Simulation summary

RPBE run on B2H6 adsorbed on bare NiSi(010), in the setting Pnma, whose b is the shortest axis, coverage 0.89 per nm², intact (remark: not checked against measurements; the thin slab distorts; the surface is metastable, as it has a lower form; at best metastable, as a reacted form is lower in r2SCAN+rVV10; a bond of the surface opens) finished: adsorption energy (negative if bound) = -0.14 eV
ωB97M-V//r2SCAN+rVV10 run on SiH2(NMe2)2 adsorbed on bare Ge(100), with buckled dimers (p(2×2)), coverage 0.78 per nm², intact (remark: the same calculation in r2SCAN+rVV10 missed its lab check) finished: adsorption energy (negative if bound) = -1.85 eV
r2SCAN+rVV10//rev-vdW-DF2 run on CH3CH(CH3)OH adsorbed on Cu(111) (remark: the same calculation in rev-vdW-DF2 missed its lab check) finished: adsorption energy (negative if bound) = -0.72 eV, formation energy (against CH4(g), H2O(g) and H2(g)) = 1.65 eV
ωB97M-V//r2SCAN+rVV10 run on CF3COOH on clean α-Al2O3(0001), adsorbed without dissociation, 0.73/nm² (remark: not checked against measurements; at best metastable, as a reacted form is lower in r2SCAN+rVV10; a bond of the surface opens) finished: adsorption energy (negative if bound) = -1.34 eV